DFT results

Compound	System	Method	Remark	E_removal (neutral H to infinite separation, unrelaxed) [eV]
initially bare Mo(110), then modified (added H: 1.2 per nm²)	recoil ejection of H from the surface, kick along the outward normal to the H atom, which has 3 H-Mo bonds to the surface and is outermost, 0.84 nm² cell at 0 K	r²SCAN	this method missed its lab check on differences between elements' cohesive energies	3.15
(110)-oriented tungsten with 7.1 × 10¹⁴ hydrogen atoms/cm² added to its bare surface	recoil ejection of H from the surface, momentum imparted along the outward normal to the topmost atom, H, held to the surface by 3 H-W bonds, 0.85 nm² surface cell at 0 K	RPBE on r²SCAN geometries	the same calculation in r2SCAN missed its lab check on differences between elements' cohesive energies	2.85